Simulation summary

a-In–Ga–Zn–O with cation ratio In:Ga:Zn = 3:1:1, O atom (bonded to 4 In and 1 Ga; to 3 In and 1 Ga without the defect; 3.42 Å from the defect) at interstitial H (charge -1; as H on metal; nearest metals Zn at 1.6 Å, Zn at 1.7 Å, In at 2.6 Å, In at 2.7 Å and In at 3.5 Å); LAK on r²SCAN geometries (remark: such values missed their lab check; a learned potential made the glass; usually not the lowest form at this charge; includes a lasting rearrangement of the glass; the sign means little, as η is near 1); quadrupole coupling C_Q of ¹⁷O: 2.16 MHz
amorphous GaZnO_x (Ga/Zn = 1/2), O atom (bonded to 1 Ga and 3 Zn; 2.82 Å from the defect) at an O vacancy (charge 0; the missing O was bonded to 1 Ga and 2 Zn; nearest metals Zn at 1.4 Å, Ga at 1.5 Å, Zn at 2.2 Å, Ga at 3.2 Å and Ga at 3.5 Å); r2SCAN meta-GGA (remark: such values missed their lab check; a learned potential made the glass); quadrupole coupling C_Q of ¹⁷O: -2.11 MHz; field-gradient asymmetry η: 0.36
low-density amorphous structure of InGaZnO$_4$ at 5.24 grams per cubic centimetre, O atom (bonded to 1 In, 1 Ga and 1 Zn at 1.92 to 2.17 Å), defect-free quenched configuration #2; LAK on r²SCAN geometries (remark: such values missed their lab check; a learned potential made the glass); quadrupole coupling C_Q of ¹⁷O: 3.45 MHz
a-In–Ga–Zn–O with cation ratio In:Ga:Zn = 4:2:3, O atom (bonded to 3 In and 1 Zn; 2.90 Å from the defect) at an O vacancy holding one H (charge +1; as H on metal; the missing O was bonded to 1 In, 1 Ga and 2 Zn; nearest metals Zn at 1.8 Å, Zn at 2.1 Å, In at 2.5 Å, Ga at 2.9 Å and Zn at 3.4 Å); LAK on r²SCAN geometries (remark: such values missed their lab check; a learned potential made the glass); quadrupole coupling C_Q of ¹⁷O: 3.03 MHz